According to PBEsol ΔSCF on r2SCAN+rVV10 geometries, a C atom (in CH3AlCl; bonded to 3 H and Al) of reacted AlMe2Cl (split into CH3AlCl (on O) and C2H6 (with CH3 from the slab, with no bond to the surface)) on SiO2(101) (α-cristobalite, 4.9 OCH3 nm⁻²) (adsorption density 0.61 nm⁻²) (remark: its lab check passed, but had no case like this; other products may be lower) has a C 1s binding energy (referenced to the vacuum level of the adsorbate-free surface, calibrated to one measured line) of 288.09 eV.